Calculated properties

* Li4OBr2 in I4/mmm: PET-OMat-S (machine-learned potential) cell volume per atom 15.4 Å^3/atom
* hafnium iron phosphide HfFeP in Pnma: SevenNet-l3i5 (machine-learned potential) cell volume per atom 13.7 Å^3/atom
* S5TeW3 in Cm: PET-OMat-S+D3(BJ) (machine-learned potential) cell volume per atom 19.0 Å^3/atom
* TaPd intermetallic in P4/nmm: EAM (force field) (remark: doubtful: it relaxed to a cell whose proportions differ from the given one's by over 8%) cell volume per atom 17.1 Å^3/atom
* Hg3ZnTe4 in I-42m: Stillinger-Weber (force field) cell volume per atom 32.3 Å^3/atom
* BSSe in P-1: r2SCAN+D3(BJ) cell volume per atom 22.8 Å^3/atom
* At4MgSn in C2/m: HSE06+D3 cell volume per atom 41.5 Å^3/atom
* IrIn2 intermetallic in Fm-3m: hybrid DFT (HSE06) cell volume per atom 21.3 Å^3/atom
* Ba2In5AlGa2 intermetallic in P-4m2: DFT-PBEsol cell volume per atom 26.3 Å^3/atom
* lithium praseodymium antimonide Li3PrSb2 in P-3m1: DFT-PBEsol cell volume per atom 21.6 Å^3/atom
* palladium tin sulfide PdSnS in Pca2_1: DFT (r2SCAN) cell volume per atom 19.6 Å^3/atom
* Cd8O4SSeTe2 in Pm: DFT (r2SCAN) cell volume per atom 22.2 Å^3/atom
* PdNiCu in I4mm: DFT-PBEsol cell volume per atom 12.2 Å^3/atom
* Ba4Bi2KO10Rb in C2/m: r2SCAN+D4 cell volume per atom 18.8 Å^3/atom
* nickel indium antimonide Ni4InSb in Cmcm: DFT (r2SCAN) cell volume per atom 14.1 Å^3/atom
* LaIr2Ge2 in P4/nmm: DFT-PBEsol cell volume per atom 18.4 Å^3/atom
* TiNb3 intermetallic in Fm-3m: MACE-MPA-0 (machine-learned potential) cell volume per atom 18.0 Å^3/atom
* As3Bi2PSn8 in Pm: DFT (r2SCAN) cell volume per atom 27.0 Å^3/atom
* Rb3K5Pd4S4Se4 in P1: DFT-PBEsol cell volume per atom 25.8 Å^3/atom
* zirconium titanium oxide Zr3TiO8 in Cmmm: DFT-PBEsol cell volume per atom 12.1 Å^3/atom
* VCo2Ni in R-3m: MACE-MPA-0 (machine-learned potential) cell volume per atom 11.1 Å^3/atom
* BeZn2Hg2Te5 in P1: hybrid DFT (HSE06) cell volume per atom 29.7 Å^3/atom
* MoCo2Ni in Fmmm: EAM (force field) (remark: doubtful: it relaxed to a cell whose proportions differ from the given one's by over 8%) cell volume per atom 12.2 Å^3/atom
* tin telluride Sn2Te5 in C2/m: DFT-PBEsol cell volume per atom 33.1 Å^3/atom
* As2B4PSb in Cm: DFT (r2SCAN) cell volume per atom 14.2 Å^3/atom
* As3P2SbScY5 in Cm: DFT-PBEsol cell volume per atom 23.3 Å^3/atom
* Sr2Te5Se in Cmm2: hybrid DFT (HSE06) cell volume per atom 32.4 Å^3/atom
* Sr2SiGeS6 in Fm-3m: DFT (r2SCAN) cell volume per atom 21.1 Å^3/atom
* aluminum sulfide Al2S3 in R-3c: DFT-PBEsol cell volume per atom 17.1 Å^3/atom
* Sr3Bi2O in Cmcm: SevenNet-0 (machine-learned potential) cell volume per atom 32.7 Å^3/atom
* ZrPd2Cu intermetallic in I4/mmm: DFT-PBEsol cell volume per atom 15.2 Å^3/atom
* barium magnesium fluoride Ba2MgF6 in I4/mmm: hybrid DFT (HSE06) cell volume per atom 15.0 Å^3/atom